First-principles data

crystal; space group; case; method; remark; result
bare Si(111) reconstructed 2×2 with adatoms and rest atoms; -; "B atom (in BCl2; bonded to 2 Cl, and to Si of the surface) of reacted BCl3 (split into BCl2 (on Si) and Cl (on Si)), adsorption density 0.65 nm⁻²"; r²SCAN on r²SCAN+rVV10 geometries; "the real surface's full reconstruction is left out; other products may be lower"; Bader charge of B (ground state) 0.82 e
Ga7AlAs8; F-43m; Ir on Al's site, an ordered alloy, in the growth that favours it most, with chemical potentials relative to the elements of -1.11 eV for Ir and -0.96 eV for Al; r²SCAN with HSE06 band edges; "a lower state may be missing; not checked against measurements"; "formation energy with Fermi level at valence band top (charge +1) 2.25 eV; formation energy with Fermi level at valence band top (charge 0) 2.93 eV; formation energy with Fermi level in mid gap 2.93 eV"
interfacial Cr in the Rh(111)/Si3N4(0001) coincidence interface (beta polymorph of Si3N4); -; area per solute 1.56 nm², supercell with 25:3 surface cells, rotation angle 30°, in-plane strains in Si3N4 of 2% and 2%; GGA-PBEsol; "the same calculation in r2SCAN missed its lab check; an idealized interface, with no sites tried inside the Si3N4; the fracture surfaces are metastable"; Rice-Wang change in the work of separation per solute atom (negative if embrittling) (solute on the Rh fracture surface) -0.19 eV
AlMo3; Pm-3n, No. 223; potassium atom occupying an aluminum lattice site (K_{Al}); r2SCAN meta-GGA; -; "Bader charge of K 0.37 e; magnetic moment of K 0 μB; relaxation volume 9.2 Å³; shortest K-Mo distance 2.85 Å"
a-In-Zn-O (cation ratio In:Zn = 1:2); -; "In atom (bonded to 5 O; 2.54 Å from the defect) at an O vacancy holding two H (charge +2; as one H on metal and a hydroxyl; the missing O was bonded to 1 In and 3 Zn; nearest metals Zn at 1.9 Å, Zn at 2.0 Å, In at 2.2 Å, Zn at 2.2 Å and Zn at 2.8 Å)"; r2SCAN meta-GGA; "such values missed their lab check, which had only other elements; a learned potential made the glass"; "quadrupole coupling C_Q of ¹¹⁵In 207 MHz; field-gradient asymmetry η 0.57"
rhodium (111) surface, bare before adsorption, with 5.4 × 10¹⁴ F atoms/cm² adsorbed; -; removal of one surface atom as RhF3(g), 0.75 nm² supercell; RPBE//r²SCAN+rVV10; "not checked against measurements; an upper bound; its electronic state is in doubt; r2SCAN+rVV10's magnetism here may be an artefact"; removal energy (at the easiest site found, with any ligands taken from the surface) 3.42 eV
amorphous InGaZnO_x (In/Ga/Zn molar ratio 1/1/2); -; "O atom (bonded to 2 In and 2 Zn; to 2 In and 1 Zn without the defect; 3.17 Å from the defect) at an O vacancy holding one H (charge -1; as H on metal; the missing O was bonded to 1 In, 1 Ga and 2 Zn; nearest metals In at 1.6 Å, Ga at 1.6 Å, Zn at 2.5 Å, Ga at 2.9 Å and Zn at 2.9 Å)"; LAK on r²SCAN geometries; "such values missed their lab check; a learned potential made the glass; metals trap two of the electrons, and in HSE06 such forms are almost never as stable as charge +1"; quadrupole coupling C_Q of ¹⁷O -2.96 MHz
InP (110) surface, bare before adsorption, with 12.2 × 10¹⁴ I atoms/cm² adsorbed; -; 1.47 nm² supercell; r²SCAN+rVV10; "a lower structure may exist; a rebuilt layer, which a real surface needn't reach"; number of broken back bonds in the cell 17